First-principles data

Task: estimate the DFT (PBE) result for alpha-potassium borohydride (space group F4̄3m, No. 216).
Answer: static permittivity 5.3

Task: estimate the DFT-LDA result for titanium dioxide-II.
Answer: static permittivity 56.5
When TiO2 (phase not stated) is measured, the static permittivity is 85 (ceramic, 298 K).

Task: estimate the DFT (PBEsol) result for ZrSi₇C₈ (space group Pm, No. 6).
Answer: static permittivity 13.5

Task: estimate the DFT (PBE) result for NaNbO₃ (sodium niobate) (space group R3m, No. 160).
Answer: static permittivity 54.0
Experimentally, NaNbO3 (perovskite, Pbcm) has a static permittivity of 350.

Q: What does DFT (PBE) give for byströmite (magnesium antimonate) (biaxial ε∥ = +3%, (001) plane) (remark: doubtful)?
A: The static permittivity is 12.1.

Task: estimate the DFT (PBEsol) result for Mg₅ZnO₆ (space group P31m, No. 157) (at p = 15 GPa).
Answer: static permittivity 6.7

Q: What does DFT (PBE) give for BN (space group F-43m) (-1.2% uniaxial strain along [110])?
A: The static permittivity is 6.9.
In experiments on unstrained BN (cubic, F-43m), the static permittivity is 7.1 (300 K, IR reflectivity).

Q: What does DFT (PBEsol) give for ScInAl₂N₄ (space group P3m1, No. 156)?
A: The static permittivity is 11.3.

Q: What does DFT (PBEsol) give for HfSnO₄ (space group Cmmm, No. 65) (under biaxial strain of +1.6% in the (010) plane, other dimensions fixed)?
A: The static permittivity is 19.0.

Q: What does DFT (PBE) give for wurtzite GaN (space group P63mc) (+0.75% biaxial strain in the (0001) plane)?
A: The static permittivity is 11.1.
Experiment gives unstrained GaN (2H, P63mc) a static permittivity of 9.9 (300 K).

Task: estimate the r2SCAN+D3(BJ) result for CaFCl (space group P4/nmm, No. 129) (using the SrFCl cell parameters).
Answer: static permittivity 23.6

Q: What does DFT (PBEsol) give for CsKHCl (space group P4mm)?
A: The static permittivity is 6.3.

Q: What does DFT (PBE) give for Al₂PAs (space group P4̄m2, No. 115) (biaxial ε∥ = -2.4%, (001) plane)?
A: The static permittivity is 10.9.

Q: What does DFT (PBEsol) give for Y₂ScInN₄ (space group R3m, No. 160)?
A: The static permittivity is 52.6.

Task: estimate the DFT (PBE) result for MgZn₂S₂Se (space group P3m1, No. 156) (under biaxial strain of +3% in the (0001) plane, other dimensions fixed).
Answer: static permittivity 10.0

Q: What does DFT (PBEsol) give for SrSnO₃ (strontium stannate) (space group Pm3̄m, No. 221) (at p = 20 GPa)?
A: The static permittivity is 28.7.
Experiment gives SrSnO3 (Pnma) at ambient pressure a static permittivity of 12 (ceramic).

Q: What does DFT (r2SCAN) give for MgCdTe₂ (space group P3m1, No. 156)?
A: The static permittivity is 8.7.

Q: What does PBEsol+D3(BJ)-ATM give for zinc blende beryllium sulfide (space group F4̄3m, No. 216) (-3% strain applied along the [001] axis)?
A: The static permittivity is 7.1.

Task: estimate the DFT (PBEsol) result for LiBaF₃ (lithium barium fluoride) (space group Pm3̄m, No. 221) (+3% [110]/[001] shear strain).
Answer: static permittivity 15.2
Experiment gives unstrained LiBaF3 (cubic, Pm-3m) a static permittivity of 11.71.

Task: estimate the DFT (PBEsol) result for AgAlAs₂P₂ (space group C2, No. 5) (at p = 1.5 GPa) (remark: doubtful).
Answer: static permittivity 18.7

Q: What does DFT (PBEsol) give for MgZnSe2 (space group P3m1)?
A: The static permittivity is 8.8.

Task: estimate the DFT (PBEsol) result for Cu₃NbSe₄ (copper niobium selenide) (space group P4̄3m, No. 215) (using the Cu₃NbS₄ cell parameters).
Answer: static permittivity 9.3

Task: estimate the DFT (r2SCAN) result for ScInN₂ (space group R3̄m, No. 166) (biaxial ε∥ = +1.6%, (0001) plane).
Answer: static permittivity 47.3

Task: estimate the DFT (PBEsol) result for half-Heusler TiCoSb (space group F-43m) (-2% biaxial strain in the (111) plane).
Answer: static permittivity 29.6

Task: estimate the DFT (PBEsol) result for wurtzite aluminum antimonide (remark: doubtful).
Answer: static permittivity 13.0
In experiments on AlSb (F-43m), the static permittivity is 10.9 (at microwave frequency).

Q: What does DFT (PBE) give for Na2Te (space group Fm-3m) (+2.4% uniaxial strain along [111])?
A: The static permittivity is 8.2.

Q: What does DFT-LDA give for GeS₂ (germanium disulfide) (space group I4̄2d, No. 122) (using the SiS₂ cell parameters)?
A: The static permittivity is 10.3.

Q: What does DFT (PBEsol) give for HfZrO4 (space group Cmmm) (+3% uniaxial strain along [100], other dimensions held)?
A: The static permittivity is 38.8.
Measurements on Hf0.5Zr0.5O2 (alloy, Pca21) find a static permittivity of 36 (10 nm film, 1 kHz, zero bias, oxygen-rich (10 s ozone dose), ferroelectric, small-signal capacitance).

Task: estimate the DFT (PBE) result for layered hexagonal aluminum nitride (remark: doubtful).
Answer: static permittivity 29.1
In experiments on AlN (phase not stated), the static permittivity is 8.5 (ceramic, liquid-phase sintered).

Q: What does DFT (PBEsol) give for Ca₂VN₃ (space group C2/c, No. 15) (under biaxial strain of +2.25% in the (001) plane, other dimensions fixed)?
A: The static permittivity is 18.8.

Task: estimate the DFT (PBEsol) result for rock-salt NaBr (space group Fm-3m).
Answer: static permittivity 6.5
When it is measured, the static permittivity is 6.44 (298 K, at 1.6 kHz).

Task: estimate the DFT (PBEsol) result for alpha-lead fluoride.
Answer: static permittivity 38.4
In the lab, PbF2 (phase not stated) shows a static permittivity of 26.3 (298 K).